Within r2SCAN meta-GGA, LaBiAl₂O₆ (I4̄2m) (-1% uniaxial strain along [001]) is found to have a lattice constant a of 5.342 Å, a lattice constant c of 7.540 Å, a density of 7.684 g/cm³, a mean distance to the nearest neighbour of 2.014 Å, a shortest distance from La to its first shell of neighbours of 2.507 Å and a longest distance from La to its first shell of neighbours of 2.847 Å.